DFT results

bare CoSi2(111), ending in a Si-Co-Si trilayer, Cl atom (bonded to Ta, and to Si of the surface; one of 2 alike) of intact adsorbed TaCl5, coverage 0.91 per nm² / r2SCAN+rVV10 (remark: at best metastable, as a reacted form is lower) / r(Cl-Ta) 2.61 Å / adsorbate–surface Cl–Si bond length 2.20 Å / z − z(top heavy atom of the adsorbate-free surface) 2.1 Å
SiO2 (amorphous, 4.1 surface OH per nm²), Cl atom (in Cl2Ta; bonded to Ta; accepting an H bond from O) of the adsorbed product of the step O-H* + (O)2TaCl3* → (O)3TaCl2* + HCl (earlier: TaCl5 binds at O-H and loses Cl as HCl, then the grafted group loses Cl as HCl to another O-H), surface coverage 0.69 nm⁻² / r2SCAN+rVV10 (remark: one small patch, and a learned potential made the glass; the surface is metastable, as it has a lower form; the product may have lower forms) / r(Cl-Ta) 2.38 Å / r(H···A) as hydrogen-bond acceptor from O–H 2.11 Å / z − z(top heavy atom of the adsorbate-free surface) 1.4 Å
clean C54 TiSi2(001) surface, Cl atom (bonded to Ta) of intact adsorbed TaCl5, surface coverage 0.64 nm⁻² / r2SCAN+rVV10 (remark: the thin slab distorts; the surface is metastable, as it has a lower form; at best metastable, as a reacted form is lower) / r(Cl-Ta) 2.40 Å / z − z(top heavy atom of the adsorbate-free surface) 4.5 Å
bare (100)-oriented silicon surface with asymmetric dimers in a primitive (2×2) pattern, Cl atom (in Cl4Ta; bonded to Ta, and to Si of the surface) of reacted TaCl5 (split into Cl4Ta (on Si) and Cl (on Si)), surface coverage 0.85 nm⁻² / r2SCAN+rVV10 (remark: other products may be lower) / r(Cl-Ta) 2.62 Å / adsorbate–surface Cl–Si bond length 2.23 Å / z − z(top heavy atom of the adsorbate-free surface) 1.5 Å
pristine molybdenum (110) substrate, Cl atom (in Cl3Ta; bonded to Ta) of reacted TaCl5 (split into Cl3Ta (on Mo) and 2 × Cl (on Mo)), surface coverage 0.89 nm⁻² / r2SCAN+rVV10 (remark: other products may be lower) / r(Cl-Ta) 2.32 Å / z − z(top heavy atom of the adsorbate-free surface) 4.0 Å